Calculated properties

When the band of the bend of OH bonded to Si (mixed with the rock of CH3 bonded to C; rock of CH3 bonded to N; the highest in wavenumber of 3 such; 2 modes per cell) at the reacting site before the step (O)2Hf(NEtMe)2* + H2O → (O)2Hf(NEtMe)(OH)* + HNEtMe (earlier: Hf(NEtMe)4 binds at O-H and loses NEtMe as HNEtMe, then the grafted group loses NEtMe as HNEtMe to another O-H) on amorphous SiO2 with 4.1 OH per nm² (1.5 nm² cell) is calculated with PBEsol (remark: not checked against measurements; one small patch, and a learned potential made the glass), the integrated IR absorption intensity per cell, polarised along the surface normal is 120 km/mol.
We ran rev-vdW-DF2 on the reaction NiCp(NO)* → Ni(NO)* + (Cp)* on Ni/Si-terminated NiSi(111) precovered with 5.2 Cl per nm² (1.16 nm² cell) (remark: this method missed its lab check on clean surfaces' barriers; the layer rearranges into a higher form than its reference, and a lower one may exist; the saddle has no imaginary mode on a rigid slab; the surface itself rearranges; the search may have missed a lower arrangement of the layer; a lower path may have been missed; DFT didn't follow the whole path) and found that its forward barrier Ea,fwd, referenced to the adsorbed reactant is 2.00 eV.
We ran r2SCAN+rVV10 on the etch step Cl(g) → Cl (on its neighbour Si), with none of the surface's bonds parted (the first reaction of Cl• near the Si-Si back bond of (*O)(*Si)(*SiCl)SiCl; O inserted in one of its back bonds) on dimer-reconstructed Si(100)-(2×1) surface with each dimer atom capped by one Cl (1.18 nm² cell) (remark: a structure isn't fully relaxed; its electronic state is in doubt; without the halogen atom's spin-orbit coupling) and found that its ΔE_ZPE for the reaction, from isolated reactants to product is 0.01 eV.
We ran r2SCAN+rVV10 on perovskite BaTiO3 with 2 K for Ba and 1 O vacancy in 8 formula units (lowest arrangement found, stress-free, space group Cm, pseudocubic axes a ≤ b ≤ c) (remark: not checked against measurements) and found that its a is 3.968 Å, its b-axis lattice constant is 3.968 Å, its cell length c is 4.050 Å, its V/Z is 63.78 Å3, its average inter-octahedral bond angle at the shared anions is 170.0 ° and its largest deviation of α, β or γ from 90° is 0.2 °.
When a Zn atom (with a share of the trapped electrons; neighbours O at 1.89, 1.95 and 2.09 Å; nearest metal In at 2.61 Å; 3.49 Å from the defect) at interstitial H (charge -1; as a hydroxyl; nearest metals Ga at 2.3 Å, Ga at 2.5 Å, Ga at 2.5 Å, Ga at 2.9 Å and In at 3.3 Å) in amorphous In-Ga-Zn-O (In:Ga:Zn = 1:4:1) is calculated with LAK ΔSCF on r2SCAN geometries (remark: not checked against measurements; a learned potential made the glass; metals trap two of the electrons, and in HSE06 such forms are almost never as stable as charge +1; includes a lasting rearrangement of the glass; without the cell's charged background, about 0.2 eV higher per unit of positive charge), the Zn 2p chemical shift in binding energy, referenced to the average of all Zn sites in the defect-free film is -0.48 eV.
When the recoil ejection of S from the surface of (110)-oriented molybdenum with 7.2 × 10¹⁴ sulfur atoms/cm² added to its bare surface (kick along the outward normal to the S atom, which has 4 S-Mo bonds to the surface and lies 0.01 Å below the highest atom, 0.84 nm² cell at 0 K, one trajectory after a recoil of 6.345 eV) is calculated with r2SCAN molecular dynamics, the outward z-displacement of S at time 8.87 fs is 0.53 Å, the outward z-displacement of S at time 19.83 fs is 1.05 Å, the outward z-displacement of S at time 35.2 fs is 1.58 Å, the outward z-displacement of S at time 53.36 fs is 2.01 Å and the outward z-displacement of S at time 83.08 fs is 2.54 Å.
We ran ωB97X-D3(BJ) on the transition state of the gas-phase protolysis Pt(CH3)3Cp + HBr → Pt(CH3)2CpBr + CH4 (singlet path, step 2 of 2) and found that its imag. freq. (abs. value) is 48 cm-1, its internuclear distance R(Pt–H) of the additional bond between the two reactant fragments is 1.92 Å, its Mayer bond order (MBO) of the additional Pt–H bond linking the reactants is 0.19 and its Hirshfeld group charge Q of the atoms originating from the first reactant is 0.62 e.
When gaseous AlH2(hmds) (name: (bis(trimethylsilyl)amido)dihydridoaluminium) is calculated with G0W0@ωB97X-D3(BJ)//ωB97X-D3(BJ) (remark: not checked against measurements), the vertical ionization energy from occupied level 8 (counted from the HOMO, degenerate levels as one) is 12.1 eV, the vertical ionization energy from occupied level 9 (counted from the HOMO, degenerate levels as one) is 13.5 eV, the vertical ionization energy from occupied level 10 (counted from the HOMO, degenerate levels as one) is 14.0 eV, the vertical ionization energy from occupied level 11 (counted from the HOMO, degenerate levels as one) is 14.3 eV, the vertical ionization energy from occupied level 12 (counted from the HOMO, degenerate levels as one) is 14.6 eV and the vertical ionization energy from occupied level 13 (counted from the HOMO, degenerate levels as one) is 14.9 eV.
When the reaction Si-O + NH3 → Si-NH2 + H-O of one molecule with one Si-O bond in a-HfSiO4 (at one 1.59 Å bond picked as typical, with the attacked Si bonded to 4 O, and the leaving O to 1 Si and 1 Hf at an angle of 157° to the bond) is calculated with PBE0-D3(BJ) on r2SCAN+rVV10 geometries (remark: a learned potential made the glass; the attacked bond doesn't fully break; a higher saddle may lie on the way), the calculated E_LUMO − E_HOMO at Γ for the TS cell is 5.29 eV.
We ran optB86b-vdW on r2SCAN geometries on Ca on the Al site (CaAl) in Al3Sc in Pm-3m (remark: not checked against measurements) and found that its solution energy of Ca relative to bulk Ca and bulk Al is 1.82 eV.
We ran r2SCAN on a H–Zn defect pair (H_{i}–Zn_{Sn}) in rutile SnO2 (charge -1, C1 symmetry, atom: the defect's H, with 1 O as neighbours) and found that its highest single-atom vibrational wavenumber with all other atoms frozen is 3309 cm-1, its Einstein wavenumber along the intermediate principal axis (all other atoms fixed) is 1085 cm-1 and its lowest vibrational wavenumber from the single-atom partial Hessian (all other atoms frozen) is 698 cm-1.
We ran rev-vdW-DF2//r2SCAN+rVV10 on the reaction HF(g) → HF(surface, split or whole) on HF-adsorbed a-InGaZnO4 (3.4 HF/nm², initially bare surface) (1.16 nm² cell) (remark: not checked against measurements; a rebuilt layer, which a real surface needn't reach; one patch of a glass that a learned potential made) and found that its average reaction energy from zero to this coverage is -1.73 eV and its mean energy change of the reaction on going from 1.7 nm⁻² to this coverage is -1.86 eV.